YPb3 (space group Pm-3m) | r2SCAN | net spin moment 0.0 μB per atom